Crystal, Space group, Case, Theory, Result
CrVHfN3, #156, -, SevenNet-0 (machine-learned potential), bulk modulus B 248 GPa
Ta4Pt5Pd, P4/mmm, on the lattice of V4Pt5Pd, MS1, "near-Fermi-level density of states (DOS, window half-width ≈ 0.2 eV) 0.526 states/eV per atom"
ordered Sc0.6Al0.4N, #119, cell parameters taken from Sc3Ga2N5, PBEsol, harmonic mean of the directional hole effective masses 1.821 m_e
PtN2, Pa-3, -0.5% biaxial strain in the (111) plane, HSE06, calculated energy gap 2.7 eV
Zr2MoGe2, #127, -, PBEsol, average volume per atom 17 Å^3/atom
RuTi2O6, P312, -0.75% biaxial strain in the (0001) plane, HSE06, net magnetization 0.2 μB per atom
InGa2Al2P5, #21, -, r²SCAN, formation energy -0.6 eV per atom
Bi5SeS4, Immm, -, r²SCAN, formation energy -0.1 eV per atom